Simulation summary

Task: estimate the PW6B95-D3(BJ)//ωB97X-D3(BJ) result for the reactant complex of the gas-phase protolysis Al(N(CH3)2)3 + N2H4 → Al(N(CH3)2)2(NH2NH) + HN(CH3)2 (singlet) (remark: not checked against measurements).
Answer: enthalpy at 298 K relative to the separated reactants -90.9 kJ/mol

Q: What does PW6B95-D3(BJ)//ωB97X-D3(BJ) give for the RhCl(PF3)···SiHCl3 precursor complex on the gas-phase oxidative-addition pathway to RhH(SiCl3)Cl(PF3) (triplet) (remark: not checked against measurements)?
A: The enthalpy at 298 K relative to the separated reactants is -48.1 kJ/mol.

Q: What does PBE0-D3(BJ)//ωB97X-D3(BJ) give for the post-reaction complex of the gas-phase protolysis HfCl3F + HCl → HfCl4 + HF (singlet) (remark: not checked against measurements)?
A: The enthalpy at 298 K relative to the separated reactants is -5.6 kJ/mol.

Task: estimate the r2SCAN-D4//ωB97X-D3(BJ) result for the reactant complex of the gas-phase protolysis Ni(Me-amd)2 + N2H4 → Ni(Me-amd)(NH2NH) + HMe-amd (singlet; HMe-amd: N,N'-dimethylacetamidine, Me-amd: N,N'-dimethylacetamidinate) (remark: not checked against measurements).
Answer: enthalpy at 298 K relative to the separated reactants -43.7 kJ/mol

Q: What does PBE0-D3(BJ)//ωB97X-D3(BJ) give for the product complex for the gas-phase ligand-exchange reaction GeH2(CH3)2 + Al(CH3)3 → GeH(CH3)3 + AlH(CH3)2 (singlet) (remark: not checked against measurements)?
A: The enthalpy at 298 K relative to the separated reactants is -24.3 kJ/mol.

Q: What does PW6B95-D3(BJ)//ωB97X-D3(BJ) give for the reactant complex of the gas-phase ligand exchange Rh(EtCp)(chd) + Al(CH3)3 → Rh(CH3)(chd) + Al(EtCp)(CH3)2 (singlet; chd: 1,3-cyclohexadiene) (remark: not checked against measurements)?
A: The enthalpy at 298 K relative to the separated reactants is -34.9 kJ/mol.

Task: estimate the r2SCAN-D4//ωB97X-D3(BJ) result for the reactant complex of the gas-phase ligand exchange Zr(N(CH3)2)4 + Al(CH3)3 → Zr(N(CH3)2)3(CH3) + Al(N(CH3)2)(CH3)2 (singlet) (remark: not checked against measurements).
Answer: enthalpy at 298 K relative to the separated reactants -119.3 kJ/mol

Q: What does PW6B95-D3(BJ)//ωB97X-D3(BJ) give for the product complex of the gas-phase ligand exchange Cu(P(CH3)3)(acac) + Al(CH3)3 → Cu(P(CH3)3)(CH3) + Al(acac)(CH3)2 (singlet; acac: acetylacetonate) (remark: not checked against measurements)?
A: The enthalpy at 298 K relative to the separated reactants is -152.8 kJ/mol.

Task: estimate the PBE0-D3(BJ)//ωB97X-D3(BJ) result for the reactant complex of the gas-phase ligand exchange NiHCl + AlH3 → NiH2 + AlH2Cl (triplet) (remark: not checked against measurements).
Answer: enthalpy at 298 K relative to the separated reactants -174.7 kJ/mol

Task: estimate the ωB97M-V//ωB97X-D3(BJ) result for the product complex of the gas-phase protolysis Ir(Me-amd)(CO)2 + HCOOH → Ir(HCOO)(CO)2 + HMe-amd (singlet; HMe-amd: N,N'-dimethylacetamidine, Me-amd: N,N'-dimethylacetamidinate) (remark: not checked against measurements).
Answer: enthalpy at 298 K relative to the separated reactants -91.7 kJ/mol

Q: What does ωB97M-V//ωB97X-D3(BJ) give for the reactant complex of the gas-phase ligand exchange Rh(MeCp)(chd) + AlCl3 → Rh(chd)Cl + Al(MeCp)Cl2 (singlet; chd: 1,3-cyclohexadiene) (remark: not checked against measurements)?
A: The enthalpy at 298 K relative to the separated reactants is -79.8 kJ/mol.

Q: What does r2SCAN-D4//ωB97X-D3(BJ) give for the product complex of the gas-phase ligand exchange Al(CH3)2Cl + Al(N(CH3)2)3 → Al(N(CH3)2)(CH3)Cl + Al(N(CH3)2)2(CH3) (singlet) (remark: not checked against measurements)?
A: The enthalpy at 298 K relative to the separated reactants is -248.2 kJ/mol.